Calculations on the (110) facet of TiNiRh2 intermetallic (Cmcm) with r2SCAN meta-GGA yield an E_vac − E_F of 4.81 eV.